First-principles data

| Crystal | Space group | Case | Method | Remark | Result |
|---|---|---|---|---|---|
| AgInO5Se | C2/c | - | r2SCAN | has imaginary modes; without LO-TO splitting | ω_max(Γ) 863 1/cm |
| ZrNbO4F | P2221 | - | r2SCAN | - | largest linear electro-optic coefficient 4.00 pm/V; maximum electro-optic figure of merit n³r 34.7 pm/V; highest n³r normalized by the relative permittivity in the field direction 1.21 pm/V |
| ZnCd3Te4 | P-43m | negative charge carriers (e⁻) | PBEsol on HSE06 bands+SOC | - | maximum phonon energy 23 meV |
| AuRbS | Cmcm | - | r2SCAN+rVV10 | - | vibrational free energy at 50 K 22 meV atom⁻¹; vibrational free energy at 100 K 14 meV atom⁻¹; vibrational free energy at 200 K -17 meV atom⁻¹; vibrational free energy at 298 K -59 meV atom⁻¹; vibrational free energy at 600 K -230 meV atom⁻¹; vibrational free energy at 1000 K -516 meV atom⁻¹ |
| Ti6O | P-31c | at a temperature of 600 K | r2SCAN | metallic, and in good metals electrons carry most of the heat; by r2SCAN, their part is 7.7 W/(m K) at 300 K; the lattice part leaves out scattering by electrons, so may be too high | κL along a 4.8 W m-1 K-1; b-direction phonon thermal conductivity kph 4.8 W m-1 K-1; κ_lat (c axis) 7.4 W m-1 K-1 |
| Ga12CrDy4 | Im-3m | - | r2SCAN | - | √⟨u²⟩ per Cartesian component for Dy at 298 K 0.081 angstrom; √⟨u²⟩ per Cartesian component for Cr at 298 K 0.091 angstrom; √⟨u²⟩ per Cartesian component for Ga at 298 K 0.094 angstrom |
| PdHg2Tl2Cl8 | C2/m | - | r2SCAN+SOC | The holes are so heavy that they may hop rather than move in bands, which the calculation assumes | intrinsic conductivity per unit relaxation time (σ/τ) along the best-conducting principal axis at T = 900 K 0.00056 ×10¹⁸ per Ω m s; relaxation-time-normalized conductivity at 900 K (undoped, second-highest principal value) 5.7e-05 ×10¹⁸ per Ω m s; smallest eigenvalue of the σ/τ tensor at zero doping and 900 K 1.8e-05 ×10¹⁸ per Ω m s |
| GaTlSe2 | I4/mcm | - | HSE06+SOC | - | Sa (undoped, 600 K) 161 uV/K; Sa (undoped, 900 K) 117 uV/K; intrinsic Seebeck coefficient along the c axis at 600 K -672 uV/K; intrinsic Seebeck coefficient along the c axis at 900 K -489 uV/K |
| Cu2CdSiTe2S2 | C2 | - | r2SCAN | - | peak electromechanical coupling k² of the shear thickness mode 0.6 %; largest thin-film piezoelectric coefficient e31,f 0.19 C m⁻²; maximum energy harvesting figure of merit 0.37 GPa |
| GaInZnTe3S | P1 | - | r2SCAN and r2SCAN+rVV10 | signs depend on the cell's orientation | r52 (electronic contribution) -4.18 pm/V; r41 (electronic contribution) -4.14 pm/V; r63 (electronic contribution) -4.21 pm/V; r22 (electronic contribution) -0.56 pm/V; r53 (electronic contribution) -0.31 pm/V; r21 (electronic contribution) 0.66 pm/V |
| KSnSb | P63mc | at 600 K | r2SCAN+rVV10 | - | median mean free path of heat carriers 14 nm; κ-weighted median phonon speed 1.6 km s⁻¹; median τ of heat-carrying phonons 8.6 ps |
| orthorhombic PdSe2 | Pbca | - | r2SCAN+rVV10 | - | mean on-site force constant Φii of Pd 162 N/m; mean on-site force constant Φii of Se 154 N/m |
| SnBa2S3F2 | Pnma | at a temperature of 600 K | r2SCAN | - | median mean free path of heat carriers 20 nm; κ-weighted median phonon speed 2.1 km s⁻¹; median τ of heat-carrying phonons 7.5 ps |
| Ba2SrMoO6 | C2/m | - | r2SCAN | has imaginary modes | most negative phonon frequency -23 1/cm; frequency of the highest phonon mode 783 1/cm |
| Ba2FeO3F | P4/nmm | at 600 K | r2SCAN+U | - | frequency below which phonons contribute 50% of κL in 100 nm grains 67 1/cm; frequency below which phonons contribute 90% of κL in 100 nm grains 340 1/cm |
| ZnAg2O4 | I41/a | negative charge carriers (e⁻) | HSE06+SOC | - | S at carrier concentration 1e+18 cm⁻³ and T = 900 K -830 uV/K; S at carrier concentration 1e+19 cm⁻³ and T = 900 K -631 uV/K; S at carrier concentration 1e+20 cm⁻³ and T = 900 K -433 uV/K; S at carrier concentration 1e+21 cm⁻³ and T = 900 K -230 uV/K |
| AuYO3 | P21/m | - | r2SCAN | - | effective LO phonon energy ħω_LO 51 meV |
| VO(PO4) | P4/n | - | r2SCAN+SOC | - | σa/τ (undoped, 900 K) 0.00016 ×10¹⁸ per Ω m s; intrinsic c-axis conductivity per unit relaxation time (σc/τ) at T = 900 K 3.8e-05 ×10¹⁸ per Ω m s |
| CrBeCs2S4 | Fddd | - | r2SCAN+rVV10 | without LO-TO splitting | ω_max(Γ) 550 1/cm |
| Nb3LaO9 | C2 | - | r2SCAN | - | shortest Nb–O bond length 1.86 angstrom; shortest La–O bond length 2.58 angstrom |
| perovskite ZrCaS3 | Pnma | - | r2SCAN | - | frequency of the highest phonon mode 405 1/cm; average phonon frequency 196 1/cm; Debye temperature ΘD based on the mean phonon frequency ⟨ω⟩ 375 K; widest gap in the phonon density of states 69 1/cm; vibrational energy at 0 K 36.4 meV atom⁻¹; heat capacity per unit mass at constant volume and 298 K 0.503 J/(g K) |
| SnLa2O2S3 | Pnma | at a temperature of 300 K | r2SCAN | - | phonon thermal conductivity in the a direction inside one 100 nm grain 2.0 W m-1 K-1; lattice thermal conductivity along the b axis within a single 100 nm grain 0.85 W m-1 K-1; lattice contribution to the thermal conductivity along c within one grain of size 100 nm 1.8 W m-1 K-1 |
| AgZnAsS3 | Cc | - | r2SCAN | signs depend on the cell's orientation | linear electro-optic coefficient r33 6.00 pm/V; linear electro-optic coefficient r42 2.59 pm/V; linear electro-optic coefficient r31 -2.08 pm/V; linear electro-optic coefficient r11 -1.90 pm/V; linear electro-optic coefficient r62 1.56 pm/V; linear electro-optic coefficient r21 1.56 pm/V |
| ScSiSe3 | R-3 | negative charge carriers (e⁻) | r2SCAN+SOC | - | S at carrier concentration 1e+18 cm⁻³ and T = 600 K -699 uV/K; S at carrier concentration 1e+19 cm⁻³ and T = 600 K -500 uV/K; S at carrier concentration 1e+20 cm⁻³ and T = 600 K -303 uV/K; S at carrier concentration 1e+21 cm⁻³ and T = 600 K -117 uV/K |